At the DFT-HSE06 level, LaLuO6Y2 (space group P3m1) (-1.5% biaxial strain in the (0001) plane) shows a calculated band-gap energy of 5.50 eV. According to PET-MAD-S 1.6 (machine-learned potential), BeSeTeZn (space group Pmm2) (+2.4% uniaxial strain along [001]) has a volume of 22.8 A^3/atom. At the MACE-MPA-0 (machine-learned potential) level, Sc2S2Te (space group Immm) shows a ΔEf of -1.68 eV atom⁻¹. At the PET-OMat-S (machine-learned potential) level, Pt3Te2 (space group R32) shows a volume of 21.7 A^3/atom. According to SevenNet-l3i5 (machine-learned potential), AsCaCs (space group P4/nmm) has a single-crystal elastic constant C44 of 5.91 GPa, a ν (Hill average) of 0.229, a longitudinal sound velocity vl (polycrystalline) of 2.313 km/s, a vt (polycrystal) of 1.371 km/s and a θD from the mean sound velocity of 133.4 K. At the r2SCAN+rVV10 level, AlLuO8Ta2 (space group Cmmm) shows an average electron effective mass of 1.31 mₑ. At the SCAN+rVV10 level, IKO6Pt (space group P312) (-0.75% biaxial strain in the (11-20) plane) shows a volume of 15.1 A^3/atom. According to DFT (LDA), Ge4S3SeTe4 (space group P3m1) has an electronic density of states near the Fermi level (within about 0.4 eV) of 0.634 states/eV per atom. At the DFT-PBEsol level, AgKSe (space group P4/nmm) shows a minimum optical phonon frequency ω_min at the Γ point (imaginary modes negative) of 43.49 cm-1. According to DFT-HSE06, Ge2Y (space group I4/mmm) has a ΔEf of -0.43 eV atom⁻¹. According to DFT-PBEsol, AlGa3Y4 (space group P4/mmm) has a ΔEf of -0.58 eV atom⁻¹. According to DFT-r2SCAN, SrCaYAgSe4 (space group P2/m) (+0.8% biaxial strain in the (001) plane) has a ⟨ε∞⟩ of 6.071 and a mean long-wavelength refractive index of 2.464. At the DFT-HSE06 level, MoTa3 (space group Cmcm) shows a calculated band-gap energy of 0.00 eV. According to DFT-r2SCAN, Al3Ir4Ti (space group I4/mmm) (remark: without LO-TO splitting) has a top zone-centre optical mode of 417 cm-1. According to DFT-PBEsol, GeHInSr (space group P3m1) (remark: doubtful) has a ⟨ε∞⟩ of 17.02 and a mean long-wavelength refractive index of 4.125. According to DFT-PBEsol, LiNa2S4Ta (space group P-42m) (-2% uniaxial strain along [100]) has a calculated band-gap energy of 3.12 eV.